A Mn dopant on a Co site (Mn$_{\mathrm{Co}}$) in CoLaC$_2$ (space group Cc) (sublattice concentration 1/8) was studied in AM05 (remark: doubtful: it includes the strain energy of another functional's geometry), where its substitution energy equals 0.8 eV.

A Hf dopant on a Ta site (Hf$_{\mathrm{Ta}}$) in TaO$_2$F (space group Imma) (sublattice concentration 1/8) was studied in GAM (remark: doubtful: it includes the strain energy of another functional's geometry), where its substitution energy equals 0.3 eV.

A Ru dopant on a Ge site (Ru$_{\mathrm{Ge}}$) in half-Heusler PtTiGe (sublattice concentration 1/8) was studied in vdW-DF2, where its substitution energy equals 2.7 eV.

Within DFT-LDA, Hg substituting for Zn (site 3 of 3) in Zn7Al (space group P-6m2) (1 in 21) (remark: doubtful: it includes the strain energy of another functional's geometry) is found to have a substitution energy of 0.5 eV.

Within r2SCAN+D3(BJ)-ATM, an As dopant on a S site (As$_{\mathrm{S}}$) (4-fold site) in BiCaS$_2$Br (space group C2/m) (sublattice concentration 1/12) (remark: doubtful: it includes the strain energy of another functional's geometry) is found to have a substitution energy of 2.5 eV.

Within r2SCAN+rVV10, an As dopant on a Se site (As$_{\mathrm{Se}}$) (site 2 of 2) in Pb$_7$S$_4$Se$_3$ (space group C2/m) (sublattice concentration 1/9) is found to have a substitution energy of 1.8 eV.

Substitutional vanadium in Al (space group I4/mmm) (sublattice concentration 1/36) was studied in LAK (remark: doubtful: it includes the strain energy of another functional's geometry), where its substitution energy equals -0.7 eV.

A Ga dopant on a Co site (Ga$_{\mathrm{Co}}$) in Al$_4$Ni$_3$Co (space group C2/m) (sublattice concentration 1/4) was studied in HSE (remark: doubtful: it includes the strain energy of another functional's geometry), where its substitution energy equals 1.8 eV.

Within GGA-PBEsol, a Zr dopant on an In site (Zr$_{\mathrm{In}}$) (site 2 of 2) in In$_2$Zn$_3$Se$_6$ (space group R3) (sublattice concentration 1/6) (remark: doubtful) is found to have a substitution energy of -0.5 eV.

Within HSE, Sc substituting for Hf in HfPtGa (space group P-62c) (1 in 12) (remark: doubtful: it includes the strain energy of another functional's geometry) is found to have a substitution energy of -0.4 eV.

Within r²SCAN, Co substituting for Sn in LiNbO3-type ZnSnO3 (space group R3c) (1 in 8) is found to have a substitution energy of 3.8 eV.

Within r2SCAN+rVV10, an In dopant on a Ti site (In$_{\mathrm{Ti}}$) in SnTiS$_2$Se$_2$ (space group Imm2) (sublattice concentration 1/6) is found to have a substitution energy of 2.8 eV.

Within GGA-PBEsol, a Zn dopant on an In site (Zn$_{\mathrm{In}}$) in InVTiC (space group P$\bar{3}$m1) (sublattice concentration 1/8) is found to have a substitution energy of 0.2 eV.

Within HSE, a C dopant on a N site (C$_{\mathrm{N}}$) (next to 2 Ga and 2 In) in AlGa$_2$In$_3$N$_6$ (space group P2) (sublattice concentration 1/12) (remark: doubtful: it includes the strain energy of another functional's geometry) is found to have a substitution energy of 3.6 eV.

Within GGA-PBEsol, S substituting for Se (site 2 of 3) in a sheet of CuNb2Se6 (1 in 18) is found to have a substitution energy of -0.3 eV.

Within r2SCAN+SOC, an Ir dopant on a Pt site (Ir$_{\mathrm{Pt}}$) in AgPt$_2$Se$_4$ (space group I4$_1$/amd) (sublattice concentration 1/8) (remark: doubtful: it includes the strain energy of another functional's geometry) is found to have a substitution energy of -0.5 eV.

Lu substituting for Y (15-fold site) in Y5Sb3 (space group P63/mcm) (1 in 20) was studied in SOGGA11, where its substitution energy equals 0.4 eV.

Within r2SCAN+rVV10, an Au dopant on a Co site (Au$_{\mathrm{Co}}$) in NiCoTaSi$_3$ (space group R3m) (sublattice concentration 1/4) is found to have a substitution energy of 2.6 eV.

A Cd dopant on an Al site (Cd$_{\mathrm{Al}}$) (next to 4 As) in Al$_3$GaPAs$_3$ (space group Amm2) (sublattice concentration 1/18) was studied in r²SCAN, where its substitution energy equals 2.0 eV.

Within GGA-PBEsol, a Ni dopant on a Fe site (Ni$_{\mathrm{Fe}}$) in Al$_6$Fe (space group Cmcm) (sublattice concentration 1/4) is found to have a substitution energy of 0.4 eV.

A Tl dopant on an Al site (Tl$_{\mathrm{Al}}$) in AlZn$_3$Pd$_4$Sr$_2$ (space group P$\bar{4}$m2) (sublattice concentration 1/4) was studied in HSE (remark: doubtful: it includes the strain energy of another functional's geometry), where its substitution energy equals 0.7 eV.

Within PET-OMat-S (machine-learned potential), Hf substituting for Zr in ZrNi2Al5 (space group C2/m) (1 in 4) is found to have a substitution energy of 0.4 eV.

Within HSE, Br substituting for S (next to 3 Pb and 2 Sn) in Pb3SnS4 (space group Amm2) (1 in 12) (remark: doubtful: it includes the strain energy of another functional's geometry) is found to have a substitution energy of 0.3 eV.

P substituting for N (site 1 of 3) in NaC4N3 (space group P-1) (1 in 18) was studied in MS-B86bl (remark: doubtful: it includes the strain energy of another functional's geometry), where its substitution energy equals 1.4 eV.

Rb substituting for Cs in Cs2HfBrI5 (space group I4mm) (1 in 8) was studied in r²SCAN, where its substitution energy equals 0.3 eV.

Within r²SCAN, a Cd dopant on a Zn site (Cd$_{\mathrm{Zn}}$) in ZnMn$_3$C (space group Pm$\bar{3}$m) (sublattice concentration 1/7) is found to have a substitution energy of 0.2 eV.

As substituting for S in NaLiH2S2 (space group C2) (1 in 8) was studied in r²SCAN, where its substitution energy equals 2.7 eV.

Within SCAN+rVV10, a Ga dopant on a Si site (Ga$_{\mathrm{Si}}$) in Ni$_6$SiS$_2$ (space group I4mm) (sublattice concentration 1/4) (remark: doubtful: it includes the strain energy of another functional's geometry) is found to have a substitution energy of 0.5 eV.

Within r2SCAN+D3(BJ), a W dopant on a Mg site (W$_{\mathrm{Mg}}$) in antifluorite Mg$_2$C (sublattice concentration 1/32) (remark: doubtful: it includes the strain energy of another functional's geometry) is found to have a substitution energy of 3.7 eV.

A Lu dopant on a Nb site (Lu$_{\mathrm{Nb}}$) (12-fold site) in Nb$_5$Se$_4$ (space group I4/m) (sublattice concentration 1/15) was studied in PET-OMAD-S (machine-learned potential), where its substitution energy equals 0.5 eV.

Within HSE, a Zn dopant on a Pt site (Zn$_{\mathrm{Pt}}$) in SnPt$_2$Sr$_5$ (space group Fmmm) (sublattice concentration 1/8) is found to have a substitution energy of 1.7 eV.

A F dopant on an O site (F$_{\mathrm{O}}$) in PtCs$_3$O$_4$ (space group I4/mmm) (sublattice concentration 1/16) was studied in SevenNet-l3i5 (machine-learned potential), where its substitution energy equals -2.5 eV.